With r2SCAN, we obtain for TaV5Mn6 (Cmmm) a volume of 13.5 Å³/atom.

Calculations on FeRh5Ga6 (Immm) with r2SCAN yield a volume of 13.3 Å³/atom.

Calculations on Ag2MnSnS4 (Pmn21) with r2SCAN yield a volume of 23.6 Å³/atom.

With r2SCAN+rVV10, we obtain for K2TlCu2Cl6 (P-1) a volume of 27.2 Å³/atom.

With r2SCAN, we obtain for Ti3SiC (Pnma) a volume of 13.4 Å³/atom.

Calculations on La6Sn3O2 (I4/mmm) with r2SCAN yield a volume of 29.3 Å³/atom.

With r2SCAN+rVV10, we obtain for CsBi2S4 (P-1) a volume of 29.1 Å³/atom.

Calculations on SrPd6As2 (P4/mmm) with r2SCAN yield a volume of 17.9 Å³/atom.

Calculations on DyHg3 (P63/mmc) with r2SCAN yield a volume of 23.2 Å³/atom.

With r2SCAN, we obtain for CsRbPaO4 (I4mm) a volume of 20.6 Å³/atom.

With r2SCAN, we obtain for Sc3Zn2Ga (P-3m1) a volume of 18.5 Å³/atom.

With r2SCAN, we obtain for Ce2NiPuS5 (Cmc21) a volume of 21.5 Å³/atom.

Calculations on La5Co2Te (I4/mcm) with r2SCAN yield a volume of 28.1 Å³/atom.

With r2SCAN, we obtain for Y2SbH3 (C2/m) a volume of 15.6 Å³/atom.

With r2SCAN, we obtain for BaIrZn2Al (P4/mmm) a volume of 23.0 Å³/atom.

Calculations on C9H23N3Si (P-1) with r2SCAN+rVV10 yield a volume of 8.2 Å³/atom.